{"compound": "RuAs₄ (ruthenium arsenide)", "space_group": "P2₁/c", "method": "DFT (r2SCAN)", "aa component of the lattice thermal conductivity tensor at 300 K (BTE with r2SCAN force constants) [W/(m·K)]": 13.07, "b-axis lattice thermal conductivity at 300 K from the Boltzmann transport equation with r2SCAN [W/(m·K)]": 11.00, "κL,c(300 K) from DFT (r2SCAN) + phonon BTE [W/(m·K)]": 13.20, "Λ50 at 300 K (phonon BTE, r2SCAN) [nm]": 97.3, "isotropic average of the lattice thermal conductivity tensor at 300 K without isotopic disorder (phonon Boltzmann equation, r2SCAN meta-GGA) [W/(m·K)]": 12.59, "four-phonon contribution to the total scattering rate of heat-carrying phonons at 300 K (BTE, r2SCAN) [%]": 2.6}
{"compound": "CaNi₂Ge₂ (calcium nickel germanide)", "space_group": "I4/mmm", "system": "(103) surface, spin-restricted", "method": "DFT (PBEsol)", "γ_surf [J/m2]": 1.12}
{"compound": "epsilon carbide (Fe₃C)", "method": "DFT (r2SCAN)", "net spin moment [μB/atom]": 1.75, "lab value": "Fe3C (cementite, Pnma): saturation moment per atom = 1.2 μB (291 K, average per Fe atom at 18 C)"}
{"compound": "Sc₂HfN₃ (scandium hafnium nitride)", "space_group": "Immm", "system": "spin-orbit: if heavy", "method": "Ziman's formula (on r2SCAN's electron-phonon coupling, with PBEsol's spin-orbit correction)", "phonon-limited TCR at 300 K (r2SCAN, including any SOC correction) [% per K]": 0.513}
{"compound": "Pr₂Pd₄P₃ (praseodymium palladium phosphide)", "space_group": "I4̄m2", "method": "DFT (r2SCAN)", "r2SCAN λ⟨ω²⟩ with spin-orbit correction where applied [meV²]": 80, "logarithmic average phonon frequency ω_log in r2SCAN, including any spin-orbit correction [meV]": 12.9, "depairing critical current density in the clean limit [MA/cm²]": 0.00}
{"compound": "In₃S (indium sulfide)", "space_group": "R3̄m", "system": "(011̄8) surface", "method": "r2SCAN+rVV10", "work function φ [eV]": 4.13}
{"compound": "La4Mg", "space_group": "I4/m", "method": "DFT (r2SCAN)", "bulk elastic modulus [GPa]": 29}
{"compound": "NaAlPH", "space_group": "P6₃mc", "system": "temperature: 300", "method": "DFT (PBEsol)", "maximum directional κ_lat at T = 300 K from the phonon BTE with PBEsol force constants [W/(m·K)]": 5.17, "average lattice thermal conductivity of the isotopically pure crystal at 300 K (BTE, PBEsol) [W/(m·K)]": 4.25, "four-phonon scattering fraction for heat-carrying phonons at 300 K (BTE, PBEsol) [%]": 32.5, "MFP above which phonons contribute half of κL at 300 K from the Boltzmann transport equation with PBEsol [nm]": 9.7, "phonon thermal conductivity in the a direction at 300 K from the BTE with PBEsol force constants [W/(m·K)]": 5.17, "lattice thermal conductivity along the b axis at 300 K from the Boltzmann transport equation with PBEsol [W/(m·K)]": 5.17}